| crystal | symmetry | case | method | lowest zone-center optical phonon frequency (negative if imaginary) [cm^-1] |
|---|---|---|---|---|
| TaCr2 | Fd-3m | +2% uniaxial strain along [111], other dimensions held | r2SCAN meta-GGA | 145.7 |